Relaxed structures from a DFT study of Nb on Si's site at the perfect screw dislocation in SiC (F-43m)

They can include metastable forms and reference structures, such as a clean host or a free molecule. Learned potentials proposed many of the starting structures, and made any amorphous part.

The defect in the dipole's cell (C288NbSi287, net moment 1 μB), relaxed in r2SCAN:
576
Lattice="16.3671 -15.1168 1.5399 15.8743 15.1168 -1.5401 0 0 12.3218" pbc="T T T"
Si 23.152 7.871 -0.749
C 10.64 7.19 -0.57
C 21.359 7.276 -0.593
Si 10.642 5.306 -0.519
Si 12.422 7.83 -0.466
Si 19.551 10.423 -0.462
C 14.235 4.708 -0.381
C 19.579 4.763 -0.439
Si 16.01 5.357 -0.376
C 16 7.244 -0.411
Si 17.78 7.89 -0.44
C 12.418 9.716 -0.439
C 17.77 9.779 -0.4
Si 14.193 10.365 -0.367
Si 14.262 2.822 -0.27
C 14.173 12.25 -0.255
Si 15.936 12.909 -0.223
C 10.921 -0.392 0.05
Si 31.339 0.306 0.022
C 15.88 14.795 -0.026
Si 4.423 0.368 0.068
C 19.769 -2.807 0.313
Si 10.874 -2.28 0.297
C 4.375 2.248 0.298
Si 27.689 2.782 0.317
Si 21.542 -2.155 0.363
C 25.914 2.125 0.401
C 9.126 -2.99 0.523
Si 6.148 2.868 0.504
Si 9.093 -4.818 0.601
C 6.143 4.755 0.583
C 23.396 -5.351 0.663
Si 24.063 5.342 0.692
C 24.064 7.231 0.736
C 7.283 -5.362 0.84
Si 7.937 5.34 0.815
C 7.941 7.231 0.769
Si 25.192 -4.772 0.878
C 25.18 -2.878 0.912
C 22.261 4.771 0.91
Si 9.735 7.832 0.925
Si 22.28 2.894 0.977
Si 20.464 7.903 0.986
C 20.46 9.795 1.033
Si 5.422 -2.138 1.143
C 8.27 -0.462 1.122
C 9.804 2.145 1.076
C 11.551 4.685 1.067
Si 13.331 5.327 1.133
Si 18.685 5.382 1.112
C 13.321 7.214 1.093
C 18.679 7.269 1.083
Si 15.1 7.86 1.129
Si 11.517 10.346 1.086
C 3.65 -2.801 1.2
Si 26.948 -2.259 1.204
C 20.49 2.251 1.216
Si 11.575 2.796 1.179
C 16.908 4.736 1.175
C 15.09 9.747 1.165
Si 16.866 10.396 1.167
C 15.163 2.194 1.309
Si 16.93 2.849 1.286
C 16.838 12.283 1.281
C 26.815 -0.381 1.484
C 18.727 -0.296 1.537
Si 1.753 0.338 1.549
Si 9.946 0.266 1.463
Si 15.22 0.307 1.515
Si 20.454 0.367 1.469
C 13.469 -0.351 1.559
C 5.319 -0.257 1.576
Si 28.641 0.278 1.554
C 15.412 -12.924 1.748
Si 13.515 -2.236 1.749
Si 17.178 -12.268 1.771
C 17.076 -2.837 1.771
Si 18.84 -2.181 1.789
C 28.6 2.162 1.808
Si 3.476 2.874 1.84
C 17.155 -10.382 1.878
Si 13.576 -9.794 1.915
Si 18.93 -9.737 1.94
Si 15.344 -7.259 1.919
C 15.332 -5.372 1.883
Si 17.105 -4.724 1.883
C 11.752 -2.889 1.853
C 11.796 -10.44 1.979
C 13.566 -7.906 1.954
C 18.923 -7.85 1.967
C 20.696 -5.326 2.017
Si 11.761 -4.773 1.958
C 22.46 -2.802 2.042
Si 8.18 -2.25 2.01
Si 9.983 -7.286 2.12
Si 20.705 -7.215 2.063
C 9.983 -5.407 2.12
Si 22.487 -4.713 2.143
Si 6.998 0.445 2.106
C 7.054 2.309 2.097
Si 24.984 2.797 2.079
C 24.987 4.696 2.157
Si 23.155 7.873 2.33
Si 6.377 -4.698 2.443
Si 24.284 -2.279 2.422
Nb 23.145 0.114 2.444
C 23.208 2.273 2.449
C 8.858 4.699 2.428
C 26.102 -5.401 2.455
C 6.385 -2.795 2.538
Si 8.859 2.806 2.495
Si 21.368 5.377 2.494
C 10.636 7.21 2.508
C 21.364 7.266 2.489
C 19.582 4.756 2.644
Si 10.644 5.318 2.561
Si 12.42 7.839 2.613
Si 17.778 7.887 2.64
C 12.412 9.726 2.64
Si 19.549 10.417 2.618
C 27.873 -2.885 2.732
C 14.231 4.703 2.699
Si 16.008 5.353 2.705
C 15.999 7.241 2.669
C 17.769 9.775 2.68
Si 14.19 10.37 2.712
Si 2.729 -2.177 2.805
Si 29.639 -2.235 2.84
C 12.48 2.16 2.783
C 17.829 2.223 2.848
Si 14.254 2.814 2.812
Si 19.598 2.872 2.757
C 14.166 12.257 2.824
Si 15.932 12.912 2.858
C 29.591 -0.349 3.038
Si 12.531 0.278 3.048
C 10.729 -0.376 3.135
C 2.632 -0.294 3.056
C 16.117 -0.324 3.084
C 21.248 -0.338 3.077
Si 17.861 0.336 3.055
Si 31.347 0.308 3.081
Si 4.367 0.359 3.14
C 15.87 14.798 3.055
Si 26.076 0.324 3.183
C 18.078 -12.892 3.289
Si 14.502 -12.303 3.32
C 14.414 -2.867 3.305
Si 16.174 -2.21 3.276
C 14.478 -10.414 3.431
Si 16.254 -9.765 3.427
Si 14.435 -4.752 3.415
C 19.737 -2.834 3.402
Si 10.831 -2.253 3.377
C 4.373 2.25 3.378
Si 27.711 2.815 3.413
C 19.829 -10.358 3.488
C 16.241 -7.879 3.461
Si 12.669 -7.284 3.512
Si 18.019 -7.235 3.491
C 12.663 -5.4 3.483
C 18.003 -5.351 3.451
Si 19.78 -4.713 3.516
Si 21.497 -2.182 3.475
C 25.947 2.185 3.515
Si 10.896 -9.805 3.566
Si 21.609 -9.726 3.628
C 10.89 -7.923 3.614
C 21.608 -7.844 3.637
C 9.043 -2.821 3.6
Si 6.137 2.924 3.594
C 23.402 -5.353 3.744
Si 9.063 -4.745 3.678
C 6.139 4.785 3.67
Si 23.4 -7.243 3.794
Si 24.06 5.327 3.766
C 24.062 7.221 3.813
C 7.278 -5.349 3.921
C 24.378 -0.212 3.911
Si 7.941 5.348 3.897
C 7.943 7.237 3.851
Si 25.206 -4.781 3.959
C 25.222 -2.917 4.004
C 22.268 4.724 3.995
Si 9.734 7.841 4.014
Si 22.287 2.816 4.065
C 11.545 4.676 4.145
Si 20.46 7.899 4.062
C 20.453 9.786 4.113
Si 5.423 -2.16 4.221
C 9.785 2.118 4.178
Si 13.328 5.323 4.212
Si 18.684 5.379 4.19
C 13.32 7.212 4.17
C 18.677 7.265 4.163
Si 15.1 7.86 4.208
C 15.09 9.748 4.242
Si 11.516 10.348 4.174
Si 16.867 10.398 4.245
C 3.65 -2.812 4.278
Si 26.994 -2.257 4.281
C 20.494 2.229 4.3
Si 11.565 2.781 4.266
C 16.907 4.735 4.254
C 15.162 2.192 4.387
Si 16.929 2.848 4.366
C 16.841 12.286 4.358
C 13.466 -0.355 4.608
C 27.049 -0.373 4.573
C 5.26 -0.292 4.633
C 18.739 -0.298 4.643
Si 1.752 0.339 4.639
Si 15.215 0.304 4.579
Si 28.749 0.29 4.635
Si 6.98 0.417 4.622
Si 20.489 0.351 4.576
Si 9.9 0.241 4.721
C 15.413 -12.923 4.824
Si 17.179 -12.268 4.849
Si 13.509 -2.241 4.818
C 11.746 -2.896 4.91
C 17.071 -2.838 4.857
Si 18.832 -2.182 4.878
C 28.629 2.173 4.89
Si 3.476 2.875 4.924
C 17.156 -10.382 4.958
Si 13.582 -9.784 4.998
Si 18.931 -9.737 5.02
C 13.569 -7.899 5.037
C 18.923 -7.852 5.047
Si 15.345 -7.256 5.002
C 15.331 -5.371 4.967
Si 11.758 -4.779 5.026
Si 17.104 -4.724 4.966
C 11.807 -10.42 5.065
Si 20.706 -7.218 5.144
C 20.697 -5.332 5.097
C 22.48 -2.82 5.116
Si 9.98 -7.292 5.182
C 9.979 -5.411 5.17
Si 22.485 -4.712 5.22
C 7.043 2.24 5.154
Si 24.965 2.801 5.185
C 24.972 4.693 5.245
Si 8.173 -2.302 5.267
C 24.454 -0.449 5.374
Si 23.153 7.866 5.409
Si 6.366 -4.713 5.53
Si 24.295 -2.306 5.485
C 8.849 4.692 5.506
C 26.097 -5.386 5.555
C 6.366 -2.824 5.64
C 8.263 -0.472 5.607
C 23.17 2.23 5.606
Si 8.839 2.798 5.573
Si 10.641 5.309 5.638
Si 21.363 5.382 5.562
C 10.638 7.195 5.583
C 21.361 7.266 5.562
C 19.582 4.754 5.721
C 15.999 7.244 5.749
Si 12.421 7.833 5.692
Si 17.779 7.89 5.719
C 12.417 9.719 5.718
Si 19.551 10.423 5.697
C 27.871 -2.885 5.829
Si 19.596 2.869 5.833
C 14.235 4.708 5.779
Si 16.01 5.357 5.784
C 17.77 9.779 5.76
Si 14.193 10.367 5.792
Si 2.734 -2.171 5.884
Si 29.639 -2.234 5.93
C 12.498 2.163 5.864
C 17.825 2.223 5.929
Si 14.262 2.821 5.892
C 14.174 12.252 5.904
Si 15.938 12.911 5.937
C 2.662 -0.286 6.14
C 21.373 -0.301 6.144
C 29.605 -0.349 6.149
Si 12.615 0.278 6.127
Si 17.849 0.336 6.134
Si 26.083 0.258 6.115
C 15.885 14.796 6.135
C 10.921 -0.393 6.211
C 16.098 -0.322 6.168
Si 31.352 0.309 6.179
Si 4.424 0.368 6.228
Si 23.078 0.434 6.232
C 18.077 -12.891 6.37
Si 14.517 -12.291 6.404
C 14.402 -2.863 6.387
Si 16.166 -2.208 6.358
C 14.487 -10.406 6.512
Si 16.26 -9.759 6.508
C 16.247 -7.874 6.541
C 18.012 -5.343 6.531
Si 14.429 -4.749 6.496
C 19.762 -2.815 6.478
Si 10.874 -2.281 6.458
Si 21.535 -2.164 6.541
C 4.375 2.248 6.458
Si 27.7 2.792 6.488
C 19.829 -10.357 6.57
Si 10.889 -9.801 6.648
Si 12.664 -7.28 6.593
Si 18.024 -7.229 6.571
C 12.654 -5.394 6.565
Si 19.791 -4.701 6.594
C 25.922 2.127 6.584
Si 21.608 -9.72 6.719
C 10.88 -7.912 6.696
C 21.608 -7.839 6.722
C 9.126 -2.992 6.684
Si 6.148 2.868 6.665
C 6.143 4.754 6.744
C 23.401 -5.346 6.827
Si 9.093 -4.82 6.761
Si 23.401 -7.239 6.878
Si 24.064 5.349 6.853
C 7.942 7.227 6.93
C 24.065 7.234 6.898
C 7.283 -5.366 7
Si 7.937 5.338 6.976
Si 25.19 -4.749 7.063
C 25.179 -2.838 7.132
C 22.26 4.788 7.077
Si 9.738 7.824 7.083
Si 20.463 7.904 7.141
C 9.804 2.144 7.236
Si 22.261 2.931 7.157
C 11.551 4.684 7.224
C 18.679 7.269 7.241
C 20.46 9.796 7.19
Si 11.519 10.34 7.248
Si 5.421 -2.138 7.303
C 8.27 -0.462 7.282
Si 11.575 2.796 7.338
C 16.908 4.737 7.335
Si 13.33 5.327 7.292
Si 18.686 5.381 7.27
C 13.321 7.215 7.251
Si 15.1 7.861 7.289
C 15.089 9.748 7.325
Si 16.865 10.397 7.327
C 3.65 -2.801 7.36
Si 26.968 -2.255 7.372
C 20.496 2.249 7.381
Si 16.93 2.85 7.448
C 16.837 12.283 7.442
C 15.163 2.195 7.471
C 26.905 -0.377 7.65
Si 9.946 0.266 7.624
Si 20.485 0.358 7.639
C 13.469 -0.35 7.724
C 5.317 -0.257 7.737
C 18.749 -0.294 7.711
Si 1.756 0.339 7.71
Si 15.219 0.308 7.682
Si 28.685 0.283 7.717
C 15.418 -12.92 7.908
Si 17.182 -12.265 7.932
C 17.078 -2.834 7.933
Si 13.514 -2.236 7.912
C 17.158 -10.378 8.039
C 15.333 -5.37 8.044
Si 17.108 -4.72 8.044
C 11.751 -2.888 8.015
Si 18.844 -2.178 7.952
C 28.615 2.165 7.971
Si 3.477 2.875 8.001
C 11.798 -10.435 8.142
Si 13.579 -9.79 8.077
Si 18.932 -9.733 8.101
C 13.567 -7.903 8.115
C 18.926 -7.846 8.128
Si 15.346 -7.256 8.08
Si 11.761 -4.772 8.12
Si 20.708 -7.208 8.225
C 20.705 -5.318 8.178
C 22.506 -2.792 8.209
Si 8.18 -2.25 8.17
Si 9.984 -7.285 8.282
C 9.984 -5.406 8.282
Si 22.496 -4.696 8.305
Si 6.997 0.443 8.267
C 7.053 2.307 8.258
Si 24.986 2.814 8.263
C 24.984 4.703 8.321
Si 23.155 7.882 8.491
C 26.108 -5.416 8.617
Si 6.376 -4.697 8.602
C 8.858 4.696 8.589
C 21.361 7.283 8.649
C 6.385 -2.795 8.698
Si 24.312 -2.255 8.706
Si 23.112 0.463 8.655
C 23.18 2.328 8.657
Si 8.858 2.804 8.655
Si 10.645 5.312 8.72
Si 21.361 5.402 8.657
C 10.638 7.198 8.667
C 19.582 4.763 8.803
C 15.998 7.242 8.829
Si 12.421 7.834 8.774
Si 17.778 7.888 8.799
C 12.414 9.721 8.802
C 17.769 9.775 8.84
Si 19.549 10.418 8.778
C 27.881 -2.893 8.896
C 12.479 2.161 8.944
Si 19.597 2.879 8.917
C 14.23 4.704 8.859
Si 16.007 5.355 8.865
Si 14.19 10.368 8.874
Si 2.728 -2.177 8.966
Si 29.644 -2.236 9.003
C 17.831 2.228 9.009
Si 14.253 2.816 8.973
C 14.166 12.255 8.989
Si 15.932 12.911 9.021
C 29.607 -0.351 9.205
C 2.631 -0.294 9.218
C 16.129 -0.319 9.249
C 21.443 -0.251 9.21
Si 12.53 0.28 9.21
Si 17.878 0.342 9.218
Si 31.354 0.308 9.246
C 15.869 14.796 9.223
C 10.728 -0.375 9.296
Si 26.093 0.269 9.29
Si 4.366 0.359 9.302
Si 16.18 -2.206 9.438
C 18.08 -12.891 9.45
Si 14.511 -12.297 9.483
C 14.418 -2.864 9.467
Si 10.832 -2.251 9.539
C 4.372 2.249 9.54
C 14.482 -10.409 9.592
C 19.829 -10.358 9.649
Si 16.258 -9.76 9.588
C 16.246 -7.872 9.621
C 12.665 -5.398 9.645
C 18.015 -5.337 9.61
Si 14.438 -4.75 9.577
C 19.77 -2.798 9.554
Si 21.544 -2.134 9.61
C 24.419 -0.478 9.552
Si 27.706 2.799 9.574
Si 10.897 -9.803 9.729
Si 12.67 -7.282 9.674
Si 18.025 -7.226 9.651
Si 19.795 -4.691 9.672
C 25.938 2.147 9.673
Si 21.608 -9.728 9.789
C 10.891 -7.922 9.776
C 21.607 -7.846 9.798
Si 9.064 -4.742 9.839
C 9.044 -2.819 9.761
Si 6.136 2.922 9.755
C 6.138 4.782 9.831
C 23.403 -5.365 9.905
Si 24.06 5.349 9.932
Si 23.398 -7.249 9.955
C 7.942 7.229 10.013
C 24.063 7.236 9.974
C 7.279 -5.343 10.081
Si 25.216 -4.824 10.133
Si 7.94 5.343 10.058
C 25.249 -2.998 10.194
Si 22.273 2.896 10.23
C 22.261 4.775 10.159
Si 9.739 7.819 10.177
Si 20.459 7.906 10.226
C 9.784 2.117 10.339
C 11.545 4.674 10.308
C 13.32 7.211 10.332
C 18.676 7.269 10.323
C 20.452 9.791 10.275
Si 11.516 10.336 10.338
C 3.65 -2.811 10.438
Si 26.997 -2.28 10.448
Si 5.423 -2.159 10.382
Si 11.565 2.781 10.428
C 16.906 4.737 10.414
Si 13.328 5.323 10.374
Si 18.683 5.383 10.352
Si 15.1 7.859 10.37
C 15.091 9.747 10.404
Si 16.867 10.397 10.407
C 15.162 2.195 10.547
C 20.5 2.261 10.461
Si 16.928 2.851 10.525
C 16.841 12.285 10.521
C 27.043 -0.394 10.718
Si 15.217 0.307 10.738
Si 20.561 0.386 10.718
C 13.468 -0.353 10.768
C 5.259 -0.292 10.794
C 18.794 -0.281 10.793
Si 1.751 0.338 10.803
Si 28.737 0.278 10.797
Si 6.979 0.417 10.783
Si 9.899 0.241 10.882
C 15.418 -12.922 10.986
Si 17.181 -12.267 11.011
C 17.087 -2.828 11.015
Si 13.511 -2.238 10.978
Si 18.855 -2.167 11.031
C 28.627 2.164 11.048
C 17.157 -10.381 11.119
C 15.337 -5.367 11.127
Si 17.112 -4.716 11.126
C 11.748 -2.894 11.071
Si 3.475 2.874 11.085
C 11.803 -10.43 11.225
Si 13.581 -9.787 11.159
Si 18.931 -9.736 11.181
C 13.57 -7.9 11.198
C 18.923 -7.85 11.208
Si 15.347 -7.254 11.162
Si 11.761 -4.776 11.187
C 24.383 -0.481 11.182
Si 9.983 -7.286 11.343
Si 20.705 -7.216 11.303
C 9.981 -5.406 11.331
C 20.697 -5.329 11.255
C 22.483 -2.823 11.267
C 7.042 2.24 11.316
Si 24.972 2.812 11.326
Si 22.484 -4.712 11.375
Si 8.173 -2.301 11.428
C 24.976 4.703 11.399
Si 24.293 -2.299 11.598
C 26.108 -5.426 11.717
Si 6.366 -4.71 11.692
C 23.178 2.269 11.705
Si 8.839 2.797 11.734
C 8.849 4.691 11.669
Si 21.36 5.396 11.732
C 6.366 -2.822 11.801
C 8.262 -0.471 11.769
C 27.872 -2.896 11.996
Si 2.734 -2.172 12.046
C 12.498 2.164 12.025
Si 19.594 2.88 11.995
Si 29.635 -2.24 12.095
C 17.825 2.227 12.085
Si 25.981 0.24 12.202
Si 23.197 0.447 12.195
C 29.586 -0.355 12.316
C 2.662 -0.287 12.303
C 16.105 -0.319 12.319
C 21.43 -0.272 12.34
Si 12.615 0.279 12.287
Si 17.86 0.341 12.28
C 18.076 -12.892 12.533
C 14.407 -2.861 12.545
Si 16.172 -2.205 12.515
Si 14.514 -12.296 12.563
C 14.485 -10.409 12.672
C 19.828 -10.358 12.731
Si 16.258 -9.761 12.668
C 16.247 -7.874 12.702
Si 18.024 -7.228 12.731
C 12.656 -5.393 12.725
C 18.014 -5.341 12.692
Si 14.432 -4.748 12.656
Si 10.89 -9.799 12.808
Si 12.666 -7.279 12.754
Si 19.792 -4.697 12.751
Si 21.606 -9.722 12.879
C 10.882 -7.909 12.856
C 21.606 -7.841 12.882
Si 23.399 -7.244 13.037
